1. NH4Co(HCO2)Cl2 (C2/c): r²SCAN+U+rVV10 modulus of the cobalt nuclear quadrupole coupling e²Qq/h 92.8 MHz, highest-frequency Co NQR line 19.5 MHz, EFG tensor eigenvalue V<sub>zz</sub> for C 4.33 ×10²¹ V/m², C-site field-gradient asymmetry parameter 0.66, EFG tensor eigenvalue V<sub>zz</sub> for O -11.3 ×10²¹ V/m², O-site field-gradient asymmetry parameter 0.71
2. Mg5Au4Zn2 (C2/m): r²SCAN Fermi-level DOS including spin-orbit effects 0.23 per eV per atom
3. LaScRuO<sub>6</sub> (P312, No. 149): r²SCAN imaginary part of the interband dielectric function at 0.5 eV 13, imaginary part of the interband dielectric function at 0.75 eV 0.37, imaginary part of the interband dielectric function at 1 eV 0.04, imaginary part of the interband dielectric function at 1.25 eV 1.4, imaginary part of the interband dielectric function at 1.5 eV 1.5, imaginary part of the interband dielectric function at 2 eV 2.3
4. Fe6NiGe6 (Immm): r²SCAN average volume of iron atoms by Bader partitioning 11.1 Å³, average volume of nickel atoms by Bader partitioning 13.1 Å³, average volume of germanium atoms by Bader partitioning 15.8 Å³
5. Ti<sub>3</sub>Cu<sub>4</sub>Si<sub>2</sub> (P-62m, No. 189): r²SCAN Ti 3d electron count per atom (filled states) 3.0, Ti 3d-band center vs. E<sub>F</sub> (occupied states) -1.98 eV, Cu 3d electron count per atom (filled states) 9.7, Cu 3d-band center vs. E<sub>F</sub> (occupied states) -3.64 eV, Si 3p electron count per atom (filled states) 3.4, Si 3p-band center vs. E<sub>F</sub> (occupied states) -3.55 eV
6. AuAsS<sub>4</sub> (P-1, No. 2): r²SCAN+rVV10 shifted to the HSE06 gap zero-frequency electronic refractive index 2.51, electronic contribution to the dielectric constant 6.32, refractive index at 589 nm 2.81, birefringence in the long-wavelength limit 0.618, birefringence at a wavelength of 589 nm 0.815, threshold energy for direct absorption of 1 per micrometer 2.36 eV
7. Mg<sub>2</sub>MnTa<sub>2</sub>O<sub>8</sub> (C2/c, No. 15): r²SCAN+U elastic constant C<sub>11</sub> 227 GPa, elastic constant C<sub>12</sub> 99.4 GPa, elastic constant C<sub>13</sub> 97.6 GPa, elastic constant C<sub>22</sub> 237 GPa, elastic constant C<sub>23</sub> 103 GPa, elastic constant C<sub>33</sub> 271 GPa
8. VAsO2Br (P21/m): r²SCAN+U Bader partial charge averaged over V sites 1.47 e, Bader partial charge averaged over As sites 1.77 e, Bader partial charge averaged over O sites -1.28 e, Bader partial charge averaged over Br sites -0.69 e